{"compound": "La₂Hf₃ (100)", "space_group": "No. 63", "method": "r2SCAN meta-GGA", "WF [eV]": 2.55}
{"compound": "Nb₃WIr₂Pt₆ (001)", "space_group": "No. 38", "method": "r2SCAN meta-GGA", "surface energy σ [J m-2]": 2.46}